Calculated properties

RuPt4Pd (space group P4/mmm), (110) surface, 3.9 Å film by HSE => E_vac − EF 5.64 eV
MnMoSc2 (space group P4mm) by PET-OMat-S (machine-learned potential) => stiffness matrix element C44 46.66 GPa, Poisson's ratio from the Hill-averaged bulk and shear moduli 0.262, longitudinal wave velocity of the polycrystalline aggregate 5.140 km/s, polycrystalline transverse sound velocity 2.920 km/s, Debye temperature from elastic constants 367.2 K
Br2Cl4Cs2Sn(100) surface (space group I4/mmm), 7.5 Å slab by HSEsol => theoretical direct band gap 3.739 eV
F7Lu2Tl(100) surface (space group Cmmm), 13.7 Å slab by r²SCAN => theoretical VBM–CBM gap 5.78 eV
AgFe2S3 (space group Cmce), N incorporated on the S sublattice (4-fold site), sublattice concentration 1/12 by r2SCAN+rVV10 (remark: doubtful: it includes the strain energy of another functional's geometry) => ΔE_sub 1.19 eV
Pt2ScZn(110) surface (space group P4/mmm), 4.7 Å slab by r²SCAN => surface energy per unit area 1.21 J/m^2
CoNiSi3Zr3 (space group Amm2) by r2SCAN-L => DOS near EF (about ±0.4 eV) 0.698 states/eV per atom
Bi2In4SSe (space group F222) by r²SCAN => volumetric mass density 7.517 g/cc, average nearest-neighbor distance 2.844 angstrom, average distance from Se to its 6 nearest neighbors 2.970 angstrom, average distance from S to its 6 nearest neighbors 2.932 angstrom